formula, system, functional, E_vac − E_CBM [eV]
CuPt-ordered Ga₂PAs, "(112̄0) face, 3.9 Å thick film", HSE06@PBE, 3.41